DFT results

Electrons in HgIn2S4 [Fd-3m] was studied in r2SCAN with spin–orbit coupling, where its Seebeck coefficient at 600 K (doping 1e+18 per cm³) equals -286 μV/K and its Seebeck coefficient at 600 K (doping 1e+19 per cm³) equals -119 μV/K.
Within r2SCAN with spin–orbit coupling, hole transport in BaCaGe [Pnma] (remark: The undoped crystal's own electrons and holes change the coefficient by 10 μV/K or more up to 10¹⁹ per cm³ at 600 K and up to 10²⁰ at 900 K, and the second set's often at heavier doping and lower temperature too. Those values, of which some even have their sign reversed, hang on the gap, and on giving electrons and holes the same relaxation time. r2SCAN usually makes a gap too narrow. HSE06 gives these bands a gap of 0.68 eV) is found to have a Seebeck coefficient at 600 K (doping 1e+18 per cm³) of 113 μV/K, a Seebeck coefficient at 600 K (doping 1e+19 per cm³) of 432 μV/K, a Seebeck coefficient at 600 K (doping 1e+20 per cm³) of 255 μV/K and a Seebeck coefficient at 600 K (doping 1e+21 per cm³) of 104 μV/K.
Within r2SCAN with spin–orbit coupling, electrons in the conduction band of NaS₂Y [R3̄m] is found to have a Seebeck coefficient at 600 K (doping 1e+18 per cm³) of -632 μV/K, a Seebeck coefficient at 600 K (doping 1e+19 per cm³) of -434 μV/K, a Seebeck coefficient at 600 K (doping 1e+20 per cm³) of -241 μV/K and a Seebeck coefficient at 600 K (doping 1e+21 per cm³) of -87 μV/K.
Electrons in MgAl2SiN4 [I-42m] was studied in r2SCAN with spin–orbit coupling, where its Seebeck coefficient at 600 K (doping 1e+18 per cm³) equals -465 μV/K, its Seebeck coefficient at 600 K (doping 1e+19 per cm³) equals -271 μV/K and its Seebeck coefficient at 600 K (doping 1e+20 per cm³) equals -104 μV/K.
Within HSE06 with spin–orbit coupling, hole transport in F₃In₂ [C2/m] is found to have a Seebeck coefficient at 600 K (doping 1e+18 per cm³) of 611 μV/K, a Seebeck coefficient at 600 K (doping 1e+19 per cm³) of 413 μV/K, a Seebeck coefficient at 600 K (doping 1e+20 per cm³) of 222 μV/K and a Seebeck coefficient at 600 K (doping 1e+21 per cm³) of 65 μV/K.
Holes in AlH3 [R-3c] was studied in r2SCAN with spin–orbit coupling, where its Seebeck coefficient at 600 K (doping 1e+18 per cm³) equals 870 μV/K, its Seebeck coefficient at 600 K (doping 1e+19 per cm³) equals 672 μV/K, its Seebeck coefficient at 600 K (doping 1e+20 per cm³) equals 473 μV/K and its Seebeck coefficient at 600 K (doping 1e+21 per cm³) equals 274 μV/K.
Hole transport in HfO₈S₂ [Pnma] was studied in HSE06 with spin–orbit coupling (remark: The holes are so heavy that they may hop rather than move in bands, which the calculation assumes), where its Seebeck coefficient at 600 K (doping 1e+18 per cm³) equals 829 μV/K, its Seebeck coefficient at 600 K (doping 1e+19 per cm³) equals 631 μV/K, its Seebeck coefficient at 600 K (doping 1e+20 per cm³) equals 433 μV/K and its Seebeck coefficient at 600 K (doping 1e+21 per cm³) equals 237 μV/K.
Within r2SCAN with spin–orbit coupling, hole transport in O₄PbSr₂ [Pbam] is found to have a Seebeck coefficient at 600 K (doping 1e+18 per cm³) of 796 μV/K, a Seebeck coefficient at 600 K (doping 1e+19 per cm³) of 598 μV/K, a Seebeck coefficient at 600 K (doping 1e+20 per cm³) of 400 μV/K and a Seebeck coefficient at 600 K (doping 1e+21 per cm³) of 212 μV/K.
Electrons in the conduction band of ordered SnTe₀.₂₅S₀.₇₅ [Pm] was studied in HSE06 with spin–orbit coupling, where its Seebeck coefficient at 600 K (doping 1e+18 per cm³) equals -568 μV/K, its Seebeck coefficient at 600 K (doping 1e+19 per cm³) equals -389 μV/K, its Seebeck coefficient at 600 K (doping 1e+20 per cm³) equals -204 μV/K and its Seebeck coefficient at 600 K (doping 1e+21 per cm³) equals -86 μV/K.
Holes in Sr2B2O5 [P21/c] was studied in r2SCAN with spin–orbit coupling (remark: The holes are so heavy that they may hop rather than move in bands, which the calculation assumes), where its Seebeck coefficient at 600 K (doping 1e+18 per cm³) equals 758 μV/K, its Seebeck coefficient at 600 K (doping 1e+19 per cm³) equals 560 μV/K, its Seebeck coefficient at 600 K (doping 1e+20 per cm³) equals 361 μV/K and its Seebeck coefficient at 600 K (doping 1e+21 per cm³) equals 158 μV/K.
Electrons in the conduction band of pyrochlore La₂O₇Ti₂ was studied in HSE06 with spin–orbit coupling, where its Seebeck coefficient at 600 K (doping 1e+18 per cm³) equals -697 μV/K, its Seebeck coefficient at 600 K (doping 1e+19 per cm³) equals -499 μV/K, its Seebeck coefficient at 600 K (doping 1e+20 per cm³) equals -309 μV/K and its Seebeck coefficient at 600 K (doping 1e+21 per cm³) equals -162 μV/K.
Within r2SCAN with spin–orbit coupling, holes in ZrPdSi [Pnma] (remark: The undoped crystal's own electrons and holes change the coefficient by 10 μV/K or more up to 10²¹ per cm³ at 300 K, up to 10²¹ at 600 K and up to 10²¹ at 900 K, and the second set's often at heavier doping and lower temperature too. Those values, of which some even have their sign reversed, hang on the overlap, and on giving electrons and holes the same relaxation time. HSE06 gives these bands no gap) is found to have a Seebeck coefficient at 600 K (doping 1e+18 per cm³) of -10 μV/K, a Seebeck coefficient at 600 K (doping 1e+19 per cm³) of -9 μV/K, a Seebeck coefficient at 600 K (doping 1e+20 per cm³) of 4 μV/K and a Seebeck coefficient at 600 K (doping 1e+21 per cm³) of 66 μV/K.
Hole transport in In₂Te₆Zn₃ [R3] was studied in r2SCAN with spin–orbit coupling (remark: The undoped crystal's own electrons and holes change the coefficient by 10 μV/K or more up to 10¹⁸ per cm³ at 900 K, and the second set's often at heavier doping and lower temperature too. Those values hang on the gap, and on giving electrons and holes the same relaxation time. r2SCAN usually makes a gap too narrow. HSE06 gives these bands a gap of 1.25 eV), where its Seebeck coefficient at 600 K (doping 1e+18 per cm³) equals 574 μV/K, its Seebeck coefficient at 600 K (doping 1e+19 per cm³) equals 377 μV/K, its Seebeck coefficient at 600 K (doping 1e+20 per cm³) equals 189 μV/K and its Seebeck coefficient at 600 K (doping 1e+21 per cm³) equals 57 μV/K.
Electrons in the conduction band of sinoite (N₂OSi₂) was studied in r2SCAN with spin–orbit coupling, where its Seebeck coefficient at 600 K (doping 1e+18 per cm³) equals -485 μV/K, its Seebeck coefficient at 600 K (doping 1e+19 per cm³) equals -289 μV/K and its Seebeck coefficient at 600 K (doping 1e+20 per cm³) equals -118 μV/K.
Within HSE06 with spin–orbit coupling, electrons in the conduction band of ordered BeSn₀.₅Ge₀.₅As₂ [I4̄] is found to have a Seebeck coefficient at 600 K (doping 1e+18 per cm³) of -569 μV/K, a Seebeck coefficient at 600 K (doping 1e+19 per cm³) of -373 μV/K, a Seebeck coefficient at 600 K (doping 1e+20 per cm³) of -196 μV/K and a Seebeck coefficient at 600 K (doping 1e+21 per cm³) of -87 μV/K.
Hole transport in BiSbTe₃ [R3m] was studied in HSE06 with spin–orbit coupling, where its Seebeck coefficient at 600 K (doping 1e+18 per cm³) equals 29 μV/K, its Seebeck coefficient at 600 K (doping 1e+19 per cm³) equals 110 μV/K, its Seebeck coefficient at 600 K (doping 1e+20 per cm³) equals 171 μV/K and its Seebeck coefficient at 600 K (doping 1e+21 per cm³) equals 60 μV/K.
Hole transport in As₂PtRb₂ [Cmcm] was studied in HSE06 with spin–orbit coupling, where its Seebeck coefficient at 600 K (doping 1e+18 per cm³) equals 684 μV/K, its Seebeck coefficient at 600 K (doping 1e+19 per cm³) equals 485 μV/K, its Seebeck coefficient at 600 K (doping 1e+20 per cm³) equals 285 μV/K and its Seebeck coefficient at 600 K (doping 1e+21 per cm³) equals 70 μV/K.
Within HSE06 with spin–orbit coupling, electrons in Rb2B12H12 [Fm-3] is found to have a Seebeck coefficient at 600 K (doping 1e+18 per cm³) of -512 μV/K, a Seebeck coefficient at 600 K (doping 1e+19 per cm³) of -316 μV/K and a Seebeck coefficient at 600 K (doping 1e+20 per cm³) of -138 μV/K.
Electrons in the conduction band of BMgNaO₃ [C2/c] was studied in HSE06 with spin–orbit coupling, where its Seebeck coefficient at 600 K (doping 1e+18 per cm³) equals -488 μV/K, its Seebeck coefficient at 600 K (doping 1e+19 per cm³) equals -293 μV/K and its Seebeck coefficient at 600 K (doping 1e+20 per cm³) equals -120 μV/K.
Hole transport in PtS₂ [R3̄m] was studied in r2SCAN with spin–orbit coupling (remark: The undoped crystal's own electrons and holes change the coefficient by 10 μV/K or more up to 10¹⁸ per cm³ at 900 K, and the second set's often at heavier doping and lower temperature too. Those values hang on the gap, and on giving electrons and holes the same relaxation time. r2SCAN usually makes a gap too narrow. HSE06 gives these bands a gap of 1.77 eV), where its Seebeck coefficient at 600 K (doping 1e+18 per cm³) equals 785 μV/K, its Seebeck coefficient at 600 K (doping 1e+19 per cm³) equals 587 μV/K, its Seebeck coefficient at 600 K (doping 1e+20 per cm³) equals 389 μV/K and its Seebeck coefficient at 600 K (doping 1e+21 per cm³) equals 193 μV/K.
Hole transport in pseudowollastonite-type GeO₃Sr [C2/c] was studied in HSE06 with spin–orbit coupling, where its Seebeck coefficient at 600 K (doping 1e+18 per cm³) equals 774 μV/K, its Seebeck coefficient at 600 K (doping 1e+19 per cm³) equals 576 μV/K, its Seebeck coefficient at 600 K (doping 1e+20 per cm³) equals 378 μV/K and its Seebeck coefficient at 600 K (doping 1e+21 per cm³) equals 181 μV/K.
Electrons in the conduction band of SiTe₂ [I4̄2d] was studied in HSE06 with spin–orbit coupling, where its Seebeck coefficient at 600 K (doping 1e+18 per cm³) equals -551 μV/K, its Seebeck coefficient at 600 K (doping 1e+19 per cm³) equals -355 μV/K, its Seebeck coefficient at 600 K (doping 1e+20 per cm³) equals -172 μV/K and its Seebeck coefficient at 600 K (doping 1e+21 per cm³) equals -51 μV/K.
Holes in KCaBe2(BO3)2F [P-31c] was studied in HSE06 with spin–orbit coupling, where its Seebeck coefficient at 600 K (doping 1e+18 per cm³) equals 809 μV/K, its Seebeck coefficient at 600 K (doping 1e+19 per cm³) equals 610 μV/K, its Seebeck coefficient at 600 K (doping 1e+20 per cm³) equals 412 μV/K and its Seebeck coefficient at 600 K (doping 1e+21 per cm³) equals 213 μV/K.
Electrons in the conduction band of CuS₈Sc₅ [F4̄3m] was studied in HSE06 with spin–orbit coupling, where its Seebeck coefficient at 600 K (doping 1e+18 per cm³) equals -635 μV/K, its Seebeck coefficient at 600 K (doping 1e+19 per cm³) equals -438 μV/K, its Seebeck coefficient at 600 K (doping 1e+20 per cm³) equals -247 μV/K and its Seebeck coefficient at 600 K (doping 1e+21 per cm³) equals -90 μV/K.
Electrons in the conduction band of Al₇S₁₀ [R32] was studied in HSE06 with spin–orbit coupling, where its Seebeck coefficient at 600 K (doping 1e+18 per cm³) equals -643 μV/K, its Seebeck coefficient at 600 K (doping 1e+19 per cm³) equals -445 μV/K, its Seebeck coefficient at 600 K (doping 1e+20 per cm³) equals -248 μV/K and its Seebeck coefficient at 600 K (doping 1e+21 per cm³) equals -64 μV/K.
Within HSE06 with spin–orbit coupling, hole transport in AuKSe [Cmcm] is found to have a Seebeck coefficient at 600 K (doping 1e+18 per cm³) of 622 μV/K, a Seebeck coefficient at 600 K (doping 1e+19 per cm³) of 426 μV/K, a Seebeck coefficient at 600 K (doping 1e+20 per cm³) of 243 μV/K and a Seebeck coefficient at 600 K (doping 1e+21 per cm³) of 117 μV/K.
Holes in Ba3HfTi2O9 [P-3m1] was studied in r2SCAN with spin–orbit coupling, where its Seebeck coefficient at 600 K (doping 1e+18 per cm³) equals 815 μV/K, its Seebeck coefficient at 600 K (doping 1e+19 per cm³) equals 617 μV/K, its Seebeck coefficient at 600 K (doping 1e+20 per cm³) equals 419 μV/K and its Seebeck coefficient at 600 K (doping 1e+21 per cm³) equals 222 μV/K.
Hole transport in BaO₃Pd [P6₃mc] was studied in r2SCAN with spin–orbit coupling, where its Seebeck coefficient at 600 K (doping 1e+18 per cm³) equals 817 μV/K, its Seebeck coefficient at 600 K (doping 1e+19 per cm³) equals 618 μV/K, its Seebeck coefficient at 600 K (doping 1e+20 per cm³) equals 420 μV/K and its Seebeck coefficient at 600 K (doping 1e+21 per cm³) equals 220 μV/K.
Electrons in FeGeS [P21/c] was studied in r2SCAN with spin–orbit coupling (remark: The undoped crystal's own electrons and holes change the coefficient by 10 μV/K or more up to 10¹⁹ per cm³ at 600 K and up to 10²⁰ at 900 K, and the second set's often at heavier doping and lower temperature too. Those values hang on the gap, and on giving electrons and holes the same relaxation time. r2SCAN usually makes a gap too narrow), where its Seebeck coefficient at 600 K (doping 1e+18 per cm³) equals -251 μV/K, its Seebeck coefficient at 600 K (doping 1e+19 per cm³) equals -421 μV/K, its Seebeck coefficient at 600 K (doping 1e+20 per cm³) equals -320 μV/K and its Seebeck coefficient at 600 K (doping 1e+21 per cm³) equals -141 μV/K.
Holes in Sn2OF2 [C2/m] was studied in r2SCAN with spin–orbit coupling, where its Seebeck coefficient at 600 K (doping 1e+18 per cm³) equals 710 μV/K, its Seebeck coefficient at 600 K (doping 1e+19 per cm³) equals 512 μV/K, its Seebeck coefficient at 600 K (doping 1e+20 per cm³) equals 314 μV/K and its Seebeck coefficient at 600 K (doping 1e+21 per cm³) equals 125 μV/K.
Hole transport in AgIn₂PSe₂ [I4̄m2] was studied in HSE06 with spin–orbit coupling, where its Seebeck coefficient at 600 K (doping 1e+18 per cm³) equals 621 μV/K, its Seebeck coefficient at 600 K (doping 1e+19 per cm³) equals 425 μV/K, its Seebeck coefficient at 600 K (doping 1e+20 per cm³) equals 243 μV/K and its Seebeck coefficient at 600 K (doping 1e+21 per cm³) equals 109 μV/K.
Within HSE06 with spin–orbit coupling, hole transport in HfS₂ [P6₃/mmc] is found to have a Seebeck coefficient at 600 K (doping 1e+18 per cm³) of 684 μV/K, a Seebeck coefficient at 600 K (doping 1e+19 per cm³) of 486 μV/K, a Seebeck coefficient at 600 K (doping 1e+20 per cm³) of 291 μV/K and a Seebeck coefficient at 600 K (doping 1e+21 per cm³) of 108 μV/K.